{"compound": "Q³ α-cristobalite SiO₂(101) surface (4.9 SiOH nm⁻²)", "system": "band of the O-H stretch of hydrogen-bonded OH bonded to Si (one mode per cell) at the reacting site after the step O-SiMe3* + ZrCl4 → O-ZrCl3* + SiMe3Cl (earlier: SiMe3(NMe2) binds at O-H and loses NMe2 as HNMe2), 1.6 nm² cell", "method": "DFT-PBEsol", "remark": "not checked against measurements; the product may have lower forms", "infrared intensity I⊥ (per cell, field perpendicular to the surface plane) [km/mol]": 140}
{"compound": "amorphous InGaZnO₄ surface with 6.9 OH groups per nm²", "system": "band of the Ga-O stretch of OH bonded to Ga (one mode per cell) at the reacting site before the step O-SiH2(NHtBu)* + H2O → O-SiH2(OH)* + tBuNH2 (earlier: SiH2(NHtBu)2 binds at O-H and loses NHtBu as tBuNH2), 1.2 nm² cell", "method": "r2SCAN+rVV10", "remark": "not checked against measurements; one small patch, and a learned potential made the glass", "infrared intensity I⊥ (per cell, field perpendicular to the surface plane) [km/mol]": 10}
{"compound": "silicon (001) (clean, 2x1 reconstruction)", "system": "band of the wag of SiH2 bonded to C and Ge (mixed with the rock of CH3 bonded to Si; Si-C stretch of CH3 bonded to Si; one mode per cell) at the reacting site after the step SiH3CH3(g) → SiH2CH3* + H* (at neighbouring atoms of two dimers in one row (bare Si and bare Ge)), 2.4 nm² cell", "method": "DFT-PBEsol", "remark": "not checked against measurements; the product may have lower forms", "infrared intensity I⊥ (per cell, field perpendicular to the surface plane) [km/mol]": 7.3}
{"compound": "NH₂/NH-terminated β-Si₃N₄(0001) (6.0 NH₂ nm⁻², 6.0 NH nm⁻²)", "system": "band of the antisymmetric deformation of CH3 bonded to C (mixed with the scissor of CH2 bonded to two C; 3 modes per cell) at the reacting site after the step N-H* + Si(nPr)(OMe)3 → N-Si(nPr)(OMe)2* + MeOH, 1.5 nm² cell", "method": "rev-vdW-DF2", "remark": "not checked against measurements; the product may have lower forms", "infrared intensity I⊥ (per cell, field perpendicular to the surface plane) [km/mol]": 4.7}